Calculated properties

| crystal | case | method | remark | thermochemical threshold energy at 0 K [eV] |
|---|---|---|---|---|
| gas-phase ion-pair formation e⁻ + Te(OH)(OtBu) → Te(OH)⁻ + OtBu⁺ (rearranged) + e⁻ | - | r²SCAN-D4//ωB97X-D3(BJ) | not checked against measurements | 6.51 |
| the gas-phase dissociative ionization e⁻ + SnF4(OH2) → SnF3(OH2)⁺ + F + 2 e⁻ | - | CCSD(T)//ωB97X-D3(BJ) | not checked against measurements | 13.04 |
| gas-phase dissociative ionization e⁻ + PMe2(SiMe3) → PMe(SiMe3)⁺ (rearranged) + CH3 + 2 e⁻ | - | PBE0-D3(BJ)//ωB97X-D3(BJ) | not checked against measurements | 9.92 |
| gas-phase dissociative electron attachment e⁻ + SeCl(OtBu) → SeCl⁻ + OtBu | - | PBE0-D3(BJ)//ωB97X-D3(BJ) | not checked against measurements | -0.04 |
| gas-phase dissociative electron attachment e⁻ + IrCp(NCMe) → Ir(NCMe) + Cp⁻ | NCMe: acetonitrile | B2GP-PLYP-D3(BJ)//ωB97X-D3(BJ) | not checked against measurements | 3.16 |
| gas-phase dissociative ionization e⁻ + SnMe2(CF3) → SnMe(CF3)⁺ + CH3 + 2 e⁻ | - | CCSD(T)//ωB97X-D3(BJ) | not checked against measurements | 10.24 |
| gas-phase dissociative electron attachment e⁻ + La(OH)(OEt)2 → La(OH)(OEt)⁻ + OEt | - | CCSD(T)//ωB97X-D3(BJ) | not checked against measurements; a structure keeps a stray imaginary mode | 3.91 |
| gas-phase dissociative ionization e⁻ + HfCp(NMe2) → HfCp + NMe2⁺ (rearranged) + 2 e⁻ | - | B2GP-PLYP-D3(BJ)//ωB97X-D3(BJ) | not checked against measurements; spin-contaminated | 9.70 |
| the gas-phase dissociative electron attachment e⁻ + LaCl3(NMe3) → LaCl2(NMe3) + Cl⁻ | - | B2GP-PLYP-D3(BJ)//ωB97X-D3(BJ) | not checked against measurements | 2.19 |
| gas-phase dissociative ionization e⁻ + AsMe2(SMe) → AsMe2 + SMe⁺ (rearranged) + 2 e⁻ | - | B2GP-PLYP-D3(BJ)//ωB97X-D3(BJ) | not checked against measurements | 10.49 |
| the gas-phase ion-pair formation e⁻ + V(NtBu)Br3 → VBr3⁻ + NtBu⁺ (rearranged) + e⁻ | - | PBE0-D3(BJ)//ωB97X-D3(BJ) | not checked against measurements; the double hybrid and the other functionals disagree | 6.51 |
| gas-phase dissociative ionization e⁻ + SiCl(NMe2) → SiCl + NMe2⁺ (rearranged) + 2 e⁻ | - | ωB97M-V//ωB97X-D3(BJ) | not checked against measurements | 9.83 |
| the gas-phase dissociative ionization e⁻ + Mo(NtBu)Br → MoBr⁺ + NtBu + 2 e⁻ | - | CCSD(T)//ωB97X-D3(BJ) | not checked against measurements; some of this molecule's thresholds have a large triples correction | 13.04 |
| gas-phase dissociative ionization e⁻ + SbH(NEtMe)2 → SbH(NEtMe)⁺ + NEtMe + 2 e⁻ | - | ωB97M-V//ωB97X-D3(BJ) | not checked against measurements | 8.80 |
| WOCl₃(thf)⁺ + Cl dissociative-ionization channel of gas-phase WOCl₄(thf) (one electron in, 2 electrons out) | thf: tetrahydrofuran | r²SCAN-D4//ωB97X-D3(BJ) | not checked against measurements | 9.97 |
| the gas-phase dissociative ionization e⁻ + SeMe(tBu) → Se(tBu) + CH3⁺ + 2 e⁻ | - | ωB97M-V//ωB97X-D3(BJ) | not checked against measurements | 12.37 |
| gas-phase dissociative ionization e⁻ + InMe(OSiMe3) → InMe + OSiMe3⁺ (rearranged) + 2 e⁻ | - | CCSD(T)//ωB97X-D3(BJ) | not checked against measurements | 8.74 |
| the gas-phase dissociative electron attachment e⁻ + Ge(hmds)(OH) → Ge(hmds)⁻ + OH | hmds: bis(trimethylsilyl)amido | B2GP-PLYP-D3(BJ)//ωB97X-D3(BJ) | not checked against measurements | 3.59 |
| gas-phase dissociative electron attachment e⁻ + Ru(acac)2(cod) → Ru(acac)(cod)⁻ + acac | acac: acetylacetonato, cod: 1,5-cyclooctadiene | PBE0-D3(BJ)//ωB97X-D3(BJ) | not checked against measurements | 1.73 |
| gas-phase dissociative electron attachment e⁻ + Cu(thd)2 → Cu(thd) + thd⁻ | thd: 2,2,6,6-tetramethyl-3,5-heptanedionato | r²SCAN-D4//ωB97X-D3(BJ) | not checked against measurements | 0.85 |
| gas-phase dissociative ionization e⁻ + MnMe(CO)3 → Mn(CO)3 + CH3⁺ + 2 e⁻ | - | CCSD(T)//ωB97X-D3(BJ) | not checked against measurements; some of this molecule's thresholds have a large triples correction; a ground state's spin is unsure; spin-contaminated | 12.34 |
| gas-phase ion-pair formation e⁻ + RuH(iPr-amd)(CO)2 → Ru(iPr-amd)(CO)2⁺ + H⁻ + e⁻ | iPr-amd: N,N'-diisopropylacetamidinato | r²SCAN-D4//ωB97X-D3(BJ) | not checked against measurements; a ground state's spin is unsure | 9.08 |
| gas-phase dissociative electron attachment e⁻ + SeMe(OSiMe3) → Se(OSiMe3) + CH3⁻ | - | PBE0-D3(BJ)//ωB97X-D3(BJ) | not checked against measurements | 2.61 |
| gas-phase ion-pair formation e⁻ + TaO(OH)(OtBu)2 → TaO(OtBu)2⁺ + OH⁻ + e⁻ | - | ωB97M-V//ωB97X-D3(BJ) | not checked against measurements | 10.75 |